Calculated properties

Calculations on the gas-phase reaction Si(NHiPr)(NMe2)3 → Si(NH2)(NMe2)3 + propene with r²SCAN-D4//PBE0-D3(BJ) (remark: not checked against measurements) yield a 298 K reaction enthalpy of 71.7 kJ/mol.
With CCSD(T)//PBE0-D3(BJ), we obtain for the gas-phase reaction Rh(EtCp)(CO)2 → Rh(EtCp)(CO) + CO (remark: not checked against measurements; a ground state's spin is unsure) a ΔH_r(T = 298 K) of 222.5 kJ/mol.
Calculations on the gas-phase reaction Al(acac)Cl2 → Al(CH3C(O)CHC(CH2)O)Cl + HCl (acac: acetylacetonate) with ωB97M-V//PBE0-D3(BJ) (remark: not checked against measurements) yield a ΔH_r(T = 298 K) of 296.2 kJ/mol.
Calculations on the gas-phase reaction Al(CH3CH(CH2)CH3)F2 → AlF2 + CH3CH(CH2)CH3 with ωB97M-V//PBE0-D3(BJ) (remark: not checked against measurements) yield a ΔH_r(T = 298 K) of 349.7 kJ/mol.
With PBE0-D3(BJ)//ωB97X-D3(BJ), we obtain for the gas-phase ligand-exchange reaction SiHCl3 + SiH2I2 → SiHCl2I + SiH2ClI (remark: not checked against measurements) a ΔH_r(T = 298 K) of 6.1 kJ/mol.
Calculations on the gas-phase oxidative addition IrCl(CO)2 + Si2H6 → Ir(SiH3)2Cl(CO)2 with ωB97M-V//ωB97X-D3(BJ) (remark: this method missed its lab check on transition metals' reaction enthalpies) yield a ΔH_r(T = 298 K) of -171.6 kJ/mol, a molar Gibbs energy change on reaction at 100 °C and a pressure of 1 bar of -104.5 kJ/mol, a molar Gibbs energy change on reaction at 200 °C and a pressure of 1 bar of -85.9 kJ/mol, a molar Gibbs energy change on reaction at 300 °C and a pressure of 1 bar of -67.4 kJ/mol and a molar Gibbs energy change on reaction at 400 °C and a pressure of 1 bar of -48.9 kJ/mol.
With CCSD(T)//ωB97X-D3(BJ), we obtain for the gas-phase addition pathway from MoO2Cl2 + HCl to MoO(OH)Cl3 (remark: not checked against measurements) a ΔH_r(T = 298 K) of 25.5 kJ/mol.
With PBE0-D3(BJ), we obtain for the gas-phase reaction Zn(OEt)2 → Zn(OH)(OEt) + C2H4 (remark: not checked against measurements) a 298 K reaction enthalpy of 62.8 kJ/mol and an entropy change of the reaction at 298 K and 1 bar of 166 J/(mol K).
Calculations on the gas-phase abstraction Ru(dmpd)2 + H → Ru(CH3C(CH2)CHC(CH2)CH2)(dmpd) + H2 (dmpd: 2,4-dimethylpentadienyl) with r²SCAN-D4//ωB97X-D3(BJ) (remark: the same calculation in ωB97M-V missed its lab check on transition metals' reaction enthalpies) yield a ΔH_r(T = 298 K) of -44.7 kJ/mol.
Calculations on the gas-phase reaction Pt(CH2CHCH2)2 → PtH(CH2CHCH2) + CH2CCH2 with r²SCAN+rVV10//PBE0-D3(BJ) (remark: not checked against measurements) yield a ΔH_r(T = 298 K) of 271.9 kJ/mol.
With rev-vdW-DF2//PBE0-D3(BJ), we obtain for the gas-phase reaction SiF2(CH3)2 → SiF(CH2)(CH3) + HF (remark: not checked against measurements) a ΔH_r(T = 298 K) of 373.9 kJ/mol.
With PBE0-D3(BJ)//ωB97X-D3(BJ), we obtain for the gas-phase reaction HfI4 + Si(OH)(OSiH3)3 → Hf(OH)I3 + SiI(OSiH3)3 (second reactant: a molecular model of a lone silanol; surface modeled: silica) (remark: not checked against measurements) a ΔH_r(T = 298 K) of 28.6 kJ/mol.
With rev-vdW-DF2//PBE0-D3(BJ), we obtain for the gas-phase reaction Al(CH3CH(CH2)CH3)2Cl → Al(CH3CH(CH2)CH3)(CH3CHCH2)Cl + CH3 (remark: not checked against measurements) a ΔH_r(T = 298 K) of 306.5 kJ/mol.
Calculations on the gas-phase reaction SiF3(NiPr2) → SiHF3 + iPrN=CMe2 with r²SCAN-D4//PBE0-D3(BJ) (remark: not checked against measurements) yield a 298 K reaction enthalpy of 142.0 kJ/mol.
Calculations on the gas-phase ligand exchange RhCl(CO)2 + Al(C2H5)3 → Rh(C2H5)(CO)2 + Al(C2H5)2Cl with PBE0-D3(BJ)//ωB97X-D3(BJ) (remark: not checked against measurements) yield a ΔH_r(T = 298 K) of -101.9 kJ/mol.
With ωB97M-V//PBE0-D3(BJ), we obtain for the gas-phase reaction SiH3(StBu) → SiH3(SH) + Me2C=CH2 (remark: not checked against measurements) a 298 K reaction enthalpy of 73.4 kJ/mol, a reaction Gibbs energy, Δ_rG, at T = 298 K and p = 1 bar of 21 kJ/mol, a reaction Gibbs energy, Δ_rG, at T = 500 K and p = 1 bar of -15 kJ/mol and a reaction Gibbs energy, Δ_rG, at T = 700 K and p = 1 bar of -50 kJ/mol.